First-principles data

| compound | theory | shortest bond from adsorbate C to surface Ta [Å] | shortest bond from adsorbate N to surface Ta [Å] | C-H bond length within the adsorbate [Å] | C-N bond length within the adsorbate [Å] | N-H bond length within the adsorbate [Å] |
|---|---|---|---|---|---|---|
| CH2NH2/ε-TaN(10-11) (N-terminated surface) | rev-vdW-DF2 | 2.36 | 2.18 | 1.09 | 1.49 | 1.02 |